First-principles data

Q: What does HSE06 on r²SCAN geometries give for an In atom (bonded to 6 O; 2.28 Å from the defect) at an O vacancy (charge +2; the missing O was bonded to 1 In and 3 Zn; nearest metals Zn at 2.0 Å, Zn at 2.1 Å, In at 2.3 Å, Zn at 2.6 Å and In at 3.2 Å) in InGaZnO₄ in the amorphous state (remark: such values missed their lab check, which had only other elements; a learned potential made the glass)?
A: The C_Q (e²qQ/h) of ¹¹⁵In is 325 MHz.